formula & space group & system & functional & result \\
\hline
1T-hafnium(IV) sulfide & #164 & Ge atom occupying a Hf lattice site & r²SCAN+rVV10 & Ge–S nearest-neighbour bond length for charge -2 2.55 Å; displacement of Ge from the lattice site in charge state -2 0.01 Å \\
rhombohedral moly disulfide & - & Ge atom occupying a Mo lattice site & r²SCAN+rVV10 & Ge–S nearest-neighbour bond length for charge 0 2.42 Å; displacement of Ge from the lattice site in charge state 0 0.02 Å; Ge–S nearest-neighbour bond length for charge -1 2.41 Å; displacement of Ge from the lattice site in charge state -1 0.00 Å; Ge–S nearest-neighbour bond length for charge -2 2.42 Å; displacement of Ge from the lattice site in charge state -2 0.01 Å \\